Y₂Cu₂O₅ in Pna2₁, No. 33 was studied in r²SCAN and HSE06 (remark: signs depend on the cell's orientation), where its e15 equals 0.00 C/m2, its e24 equals -0.01 C/m2, its e31 equals 0.15 C/m2, its e32 equals 0.08 C/m2 and its e33 equals 0.08 C/m2.
Zn₂TaN₃ in Cmc2₁, No. 36 was studied in r2SCAN (remark: signs depend on the cell's orientation), where its e15 equals -0.14 C/m2, its e24 equals -0.26 C/m2, its e31 equals -0.04 C/m2, its e32 equals -0.37 C/m2 and its e33 equals 0.75 C/m2.
Within r2SCAN, gamma-phosphorus(V) nitride (remark: signs depend on the cell's orientation) is found to have an e15 of 0.10 C/m2, an e24 of 0.61 C/m2, an e31 of 0.59 C/m2, an e32 of 0.49 C/m2 and an e33 of 0.39 C/m2.
Within r²SCAN+rVV10 and r²SCAN, YCuTe2 in P3m1 (remark: signs depend on the cell's orientation) is found to have an e15 of -0.19 C/m2, an e22 of 0.08 C/m2, an e31 of -0.10 C/m2 and an e33 of -0.27 C/m2.
Al₉Si₂O₁₆(BO₃) in Cm, No. 8 was studied in r2SCAN (remark: signs depend on the cell's orientation), where its e31 equals -0.47 C/m2, its e32 equals 0.22 C/m2, its e33 equals -0.14 C/m2 and its e35 equals -0.17 C/m2.
hexagonal lithium manganese borate was studied in r²SCAN+U and HSE06 (remark: signs depend on the cell's orientation), where its e11 equals 0.01 C/m2 and its e22 equals 0.43 C/m2.
Within r²SCAN+rVV10 and r²SCAN, Ag₃In₂GaSe₆ in C2, No. 5 (remark: signs depend on the cell's orientation) is found to have an e14 of 0.01 C/m2, an e16 of -0.32 C/m2, an e21 of -0.13 C/m2, an e22 of 0.00 C/m2, an e23 of 0.13 C/m2 and an e25 of 0.02 C/m2.
BiGeF7 in P21 was studied in r2SCAN (remark: signs depend on the cell's orientation), where its e14 equals -0.04 C/m2, its e16 equals -0.31 C/m2, its e21 equals -0.26 C/m2, its e22 equals -0.39 C/m2, its e23 equals -0.09 C/m2 and its e25 equals -0.18 C/m2.
YBi3Cr4O12 in Pm was studied in r²SCAN+U and HSE06 (remark: signs depend on the cell's orientation), where its e11 equals -0.17 C/m2, its e12 equals -0.06 C/m2, its e13 equals 0.57 C/m2, its e15 equals -0.33 C/m2, its e24 equals -0.49 C/m2 and its e26 equals 0.76 C/m2.
Within r²SCAN+U and HSE06, MgMn₂Ge₄O₁₂ in C2, No. 5 (remark: signs depend on the cell's orientation) is found to have an e14 of 0.01 C/m2, an e16 of 0.13 C/m2, an e21 of 0.50 C/m2, an e22 of 0.36 C/m2, an e23 of -0.07 C/m2 and an e25 of -0.12 C/m2.
Within r²SCAN+rVV10 and r²SCAN, C16H14K2N6O5 in C2 (remark: signs depend on the cell's orientation) is found to have an e14 of -0.04 C/m2, an e16 of 0.03 C/m2, an e21 of -0.03 C/m2, an e22 of -0.05 C/m2, an e23 of 0.06 C/m2 and an e25 of 0.04 C/m2.
GaPOSe3 in P1 was studied in r2SCAN (remark: signs depend on the cell's orientation), where its e21 equals -0.02 C/m2, its e22 equals 0.02 C/m2, its e23 equals 0.05 C/m2, its e24 equals -0.04 C/m2, its e25 equals -0.01 C/m2 and its e26 equals 0.02 C/m2.